r2SCAN gives Zr3Ni2Si3 (Cmcm, No. 63) a volume of 16 Å³/atom.
r2SCAN predicts that Mg2TiRh3 (Cmmm, No. 65) has a volume of 15 Å³/atom.
r2SCAN predicts that NbW2 (P-3m1, No. 164) has a volume of 16 Å³/atom.
r2SCAN predicts that Sr2Pd4Ga3Al (P-4m2) has a volume of 20 Å³/atom.
r2SCAN gives Sr2Ca2Ni3C5 (C2/m, No. 12) a volume of 17 Å³/atom.
r2SCAN gives AgNiSe2 (R-3m, No. 166) a volume of 18 Å³/atom.
r2SCAN gives Li4MgAu2Sn (P-4m2) a volume of 17 Å³/atom.
r2SCAN gives Ta2Pt3Zn (P4/mmm) a volume of 15 Å³/atom.